Calculated properties

* NbN (P-6m2), Zr migration by the vacancy mechanism, on Nb's site, paired with a vacancy of Nb, rich limits set by the pure elements or spontaneous vacancies, ignoring other compounds: r2SCAN (remark: this method missed its lab check; diffusion in real samples may be far faster) activation energy of diffusion with equilibrium vacancies (Nb-rich) 6.39 eV, activation energy of diffusion with equilibrium vacancies (N-rich) 3.73 eV
* C1 Hf1 (Fm-3m, #225), Zn diffusion via vacancies, on Hf's site, paired with a vacancy of Hf, rich limits set by the pure elements or spontaneous vacancies, ignoring other compounds: PBEsol on r2SCAN geometries (remark: the same calculation in r2SCAN missed its lab check; diffusion in real samples may be far faster) activation energy of diffusion with equilibrium vacancies (Hf-rich) 11.05 eV, activation energy of diffusion with equilibrium vacancies (C-rich) 9.83 eV
* Pd2 Si1 (P-62m, #189), Ta diffusion via vacancies, on Pd's site, paired with a vacancy of Pd, rich limits set by the pure elements or spontaneous vacancies, ignoring other compounds: optB86b-vdW on r2SCAN geometries (remark: the same calculation in r2SCAN missed its lab check; diffusion in real samples may be far faster) activation energy of diffusion with equilibrium vacancies (Pd-rich) 3.06 eV, activation energy of diffusion with equilibrium vacancies (Si-rich) 2.05 eV
* Nb (Im-3m, #229), Cd diffusion via vacancies, on Nb's site, paired with a vacancy of Nb: optB86b-vdW on r2SCAN geometries (remark: the same calculation in r2SCAN missed its lab check on differences between solutes) activation energy of diffusion with equilibrium vacancies 3.25 eV, activation energy of diffusion at a fixed vacancy concentration 0.45 eV
* C1 Ti1 (Fm-3m, #225), Y diffusion via vacancies, on Ti's site, paired with a vacancy of Ti, rich limits set by the pure elements or spontaneous vacancies, ignoring other compounds: optB86b-vdW on r2SCAN geometries (remark: the same calculation in r2SCAN missed its lab check; an upper bound; a lower path may be missing; diffusion in real samples may be far faster) activation energy of diffusion with equilibrium vacancies (Ti-rich) 9.55 eV, activation energy of diffusion with equilibrium vacancies (C-rich) 8.69 eV
* Ni2 Si1 (Pnma, #62), Fe diffusion via vacancies, on Ni's site, paired with a vacancy of Ni, axes b < a < c, rich limits set by the pure elements or spontaneous vacancies, ignoring other compounds: optB86b-vdW on r2SCAN geometries (remark: the same calculation in r2SCAN missed its lab check; diffusion in real samples may be far faster) activation energy of diffusion with equilibrium vacancies (Ni-rich) 2.40 eV, activation energy of diffusion with equilibrium vacancies (Si-rich) 1.60 eV
* Al3 Sc1 (Pm-3m, #221), Cd diffusion via vacancies, on Al's site, paired with a vacancy of Al, rich limits set by the pure elements or spontaneous vacancies, ignoring other compounds: r2SCAN (remark: this method missed its lab check; diffusion in real samples may be far faster) activation energy of diffusion with equilibrium vacancies (Al-rich) 2.56 eV, activation energy of diffusion with equilibrium vacancies (Sc-rich) 1.91 eV
* Al3 Ru2 (I4/mmm, #139), Au diffusion via vacancies, on Ru's site, paired with a vacancy of Ru, rich limits set by the pure elements or spontaneous vacancies, ignoring other compounds: PBEsol on r2SCAN geometries (remark: the same calculation in r2SCAN missed its lab check; an upper bound; diffusion in real samples may be far faster) activation energy of diffusion with equilibrium vacancies (Ru-rich) 5.57 eV, activation energy of diffusion with equilibrium vacancies (Al-rich) 3.89 eV
* Rh1 Si1 (Pnma, #62), W diffusion via vacancies, on Rh's site, paired with a vacancy of Rh, axes b < a < c, rich limits set by the pure elements or spontaneous vacancies, ignoring other compounds: optB86b-vdW on r2SCAN geometries (remark: the same calculation in r2SCAN missed its lab check; an upper bound; diffusion in real samples may be far faster) activation energy of diffusion with equilibrium vacancies (Rh-rich) 5.15 eV, activation energy of diffusion with equilibrium vacancies (Si-rich) 3.58 eV
* Cu (Fm-3m, #225), Os diffusion via vacancies, on Cu's site, paired with a vacancy of Cu: PBEsol on r2SCAN geometries (remark: the same calculation in r2SCAN missed its lab check on differences between solutes) activation energy of diffusion with equilibrium vacancies 2.79 eV, activation energy of diffusion at a fixed vacancy concentration 1.53 eV
* Hf (P63/mmc), Sc migration by the vacancy mechanism, on Hf's site, paired with a vacancy of Hf: r2SCAN (remark: this method missed its lab check on differences between solutes) activation energy of diffusion with equilibrium vacancies 3.60 eV, activation energy of diffusion at a fixed vacancy concentration 1.08 eV
* Ag (Fm-3m, #225), Sb diffusion via vacancies, on Ag's site, paired with a vacancy of Ag: optB86b-vdW on r2SCAN geometries (remark: the same calculation in r2SCAN missed its lab check on differences between solutes) activation energy of diffusion with equilibrium vacancies 1.45 eV, activation energy of diffusion at a fixed vacancy concentration 0.50 eV
* N1 Nb2 (P-31m, #162), Na diffusion via vacancies, on Nb's site, paired with a vacancy of Nb, rich limits set by the pure elements or spontaneous vacancies, ignoring other compounds: PBEsol on r2SCAN geometries (remark: the same calculation in r2SCAN missed its lab check; diffusion in real samples may be far faster) activation energy of diffusion with equilibrium vacancies (Nb-rich) 6.49 eV, activation energy of diffusion with equilibrium vacancies (N-rich) 4.88 eV
* Al1 Rh1 (Pm-3m, #221), Ti diffusion via vacancies, on Al's site, paired with a vacancy of Al, rich limits set by the pure elements or spontaneous vacancies, ignoring other compounds: RPBE on r2SCAN geometries (remark: the same calculation in r2SCAN missed its lab check; diffusion in real samples may be far faster) activation energy of diffusion with equilibrium vacancies (Rh-rich) 2.47 eV, activation energy of diffusion with equilibrium vacancies (Al-rich) 4.05 eV
* Al1 N1 Ti2 (P63/mmc, #194), Ir diffusion via vacancies, on Al's site, paired with a vacancy of Al: r2SCAN (remark: this method missed its lab check; diffusion in real samples may be far faster) activation energy of diffusion with equilibrium vacancies (against bulk Al) 4.15 eV
* Ru1 Ti1 (Pm-3m, #221), Ca diffusion via vacancies, on Ti's site, paired with a vacancy of Ti, rich limits set by the pure elements or spontaneous vacancies, ignoring other compounds: RPBE on r2SCAN geometries (remark: the same calculation in r2SCAN missed its lab check; may not be converged with the cell's size; an upper bound; diffusion in real samples may be far faster) activation energy of diffusion with equilibrium vacancies (Ru-rich) 4.33 eV, activation energy of diffusion with equilibrium vacancies (Ti-rich) 5.81 eV
* ZrSi2 (Cmcm), Li migration by the vacancy mechanism, on Si's site, paired with a vacancy of Si, axes c < a < b, rich limits set by the pure elements or spontaneous vacancies, ignoring other compounds: RPBE on r2SCAN geometries (remark: the same calculation in r2SCAN missed its lab check; diffusion in real samples may be far faster) activation energy of diffusion with equilibrium vacancies (Zr-rich) 1.27 eV, activation energy of diffusion with equilibrium vacancies (Si-rich) 2.10 eV
* TiSi (Pnma), Sb migration by the vacancy mechanism, on Si's site, paired with a vacancy of Si, axes b < c < a, rich limits set by the pure elements or spontaneous vacancies, ignoring other compounds: optB86b-vdW on r2SCAN geometries (remark: the same calculation in r2SCAN missed its lab check; diffusion in real samples may be far faster) activation energy of diffusion with equilibrium vacancies (Ti-rich) 4.04 eV, activation energy of diffusion with equilibrium vacancies (Si-rich) 5.59 eV
* Al1 Sc1 (Pm-3m, #221), Ru diffusion via vacancies, starting from Ru on Sc's site and a vacancy of Sc, whose lowest pair has Ru moved to Al's site, rich limits set by the pure elements or spontaneous vacancies, ignoring other compounds: PBEsol on r2SCAN geometries (remark: the same calculation in r2SCAN missed its lab check; the whole cell distorts, so it may depend on the cell's size; may not be converged with the cell's size; an upper bound; diffusion in real samples may be far faster) activation energy of diffusion with equilibrium vacancies (Sc-rich) 2.62 eV, activation energy of diffusion with equilibrium vacancies (Al-rich) 1.69 eV
* Mo1 P1 (P-6m2, #187), Ga diffusion via vacancies, on P's site, paired with a vacancy of P, rich limits set by the pure elements or spontaneous vacancies, ignoring other compounds: optB86b-vdW on r2SCAN geometries (remark: the same calculation in r2SCAN missed its lab check; diffusion in real samples may be far faster) activation energy of diffusion with equilibrium vacancies (Mo-rich) 3.67 eV, activation energy of diffusion with equilibrium vacancies (P-rich) 5.05 eV
* Ta2C (P-3m1), Sb migration by the vacancy mechanism, on Ta's site, paired with a vacancy of Ta, rich limits set by the pure elements or spontaneous vacancies, ignoring other compounds: r2SCAN (remark: this method missed its lab check; diffusion in real samples may be far faster) activation energy of diffusion with equilibrium vacancies (Ta-rich) 8.49 eV, activation energy of diffusion with equilibrium vacancies (C-rich) 7.39 eV
* TaN (P-62m), In migration by the vacancy mechanism, on Ta's site, paired with a vacancy of Ta, rich limits set by the pure elements or spontaneous vacancies, ignoring other compounds: RPBE on r2SCAN geometries (remark: the same calculation in r2SCAN missed its lab check; may not be converged with the cell's size; diffusion in real samples may be far faster) activation energy of diffusion with equilibrium vacancies (Ta-rich) 6.60 eV, activation energy of diffusion with equilibrium vacancies (N-rich) 4.63 eV
* Al1 C1 Ta2 (P63/mmc, #194), Pd diffusion via vacancies, on Al's site, paired with a vacancy of Al: r2SCAN (remark: this method missed its lab check; diffusion in real samples may be far faster) activation energy of diffusion with equilibrium vacancies (against bulk Al) 3.83 eV
* Co1 Si2 (Fm-3m, #225), La diffusion via vacancies, on Si's site, paired with a vacancy of Si, rich limits set by the pure elements or spontaneous vacancies, ignoring other compounds: r2SCAN (remark: this method missed its lab check; a structure wasn't relaxed in its final electronic state; an upper bound; diffusion in real samples may be far faster) activation energy of diffusion with equilibrium vacancies (Co-rich) 1.33 eV, activation energy of diffusion with equilibrium vacancies (Si-rich) 1.95 eV
* B2 Hf1 (P6/mmm, #191), Re diffusion via vacancies, on Hf's site, paired with a vacancy of Hf, rich limits set by the pure elements or spontaneous vacancies, ignoring other compounds: RPBE on r2SCAN geometries (remark: the same calculation in r2SCAN missed its lab check; may not be converged with the cell's size; diffusion in real samples may be far faster) activation energy of diffusion with equilibrium vacancies (Hf-rich) 9.34 eV, activation energy of diffusion with equilibrium vacancies (B-rich) 6.41 eV
* NbSi2 (P6222), Ag migration by the vacancy mechanism, on Si's site, paired with a vacancy of Si, rich limits set by the pure elements or spontaneous vacancies, ignoring other compounds: RPBE on r2SCAN geometries (remark: the same calculation in r2SCAN missed its lab check; diffusion in real samples may be far faster) activation energy of diffusion with equilibrium vacancies (Nb-rich) 2.17 eV, activation energy of diffusion with equilibrium vacancies (Si-rich) 2.96 eV
* Al1 Os1 (Pm-3m, #221), Hf diffusion via vacancies, on Al's site, paired with a vacancy of Al, rich limits set by the pure elements or spontaneous vacancies, ignoring other compounds: optB86b-vdW on r2SCAN geometries (remark: the same calculation in r2SCAN missed its lab check; diffusion in real samples may be far faster) activation energy of diffusion with equilibrium vacancies (Os-rich) 6.18 eV, activation energy of diffusion with equilibrium vacancies (Al-rich) 6.91 eV
* Ni3 Si1 (Pm-3m, #221), Mo diffusion via vacancies, on Ni's site, paired with a vacancy of Ni, rich limits set by the pure elements or spontaneous vacancies, ignoring other compounds: PBEsol on r2SCAN geometries (remark: the same calculation in r2SCAN missed its lab check; an upper bound; diffusion in real samples may be far faster) activation energy of diffusion with equilibrium vacancies (Ni-rich) 2.50 eV, activation energy of diffusion with equilibrium vacancies (Si-rich) 1.79 eV
* TiTaN2 (I41/amd), In migration by the vacancy mechanism, an ordered alloy, on N's site, paired with a vacancy of N: optB86b-vdW on r2SCAN geometries (remark: the same calculation in r2SCAN missed its lab check; diffusion in real samples may be far faster) activation energy of diffusion with equilibrium vacancies (against N2) 3.89 eV
* C1 Mo2 (Pbcn, #60), Mg diffusion via vacancies, on Mo's site, paired with a vacancy of Mo, axes a < c < b, rich limits set by the pure elements or spontaneous vacancies, ignoring other compounds: optB86b-vdW on r2SCAN geometries (remark: the same calculation in r2SCAN missed its lab check; diffusion in real samples may be far faster) activation energy of diffusion with equilibrium vacancies (Mo-rich) 5.37 eV, activation energy of diffusion with equilibrium vacancies (C-rich) 5.09 eV
* AuAl2 (Fm-3m), Ni migration by the vacancy mechanism, on Al's site, paired with a vacancy of Al, rich limits set by the pure elements or spontaneous vacancies, ignoring other compounds: PBEsol on r2SCAN geometries (remark: the same calculation in r2SCAN missed its lab check; an upper bound; diffusion in real samples may be far faster) activation energy of diffusion with equilibrium vacancies (Au-rich) 1.90 eV, activation energy of diffusion with equilibrium vacancies (Al-rich) 2.57 eV
* Ir1 O2 (P42/mnm, #136), Mg diffusion via vacancies, on Ir's site, paired with a vacancy of Ir, rich limits set by the pure elements or spontaneous vacancies, ignoring other compounds: PBEsol on r2SCAN geometries (remark: the same calculation in r2SCAN missed its lab check; a structure wasn't relaxed in its final electronic state; diffusion in real samples may be far faster) activation energy of diffusion with equilibrium vacancies (Ir-rich) 7.99 eV, activation energy of diffusion with equilibrium vacancies (O-rich) 5.33 eV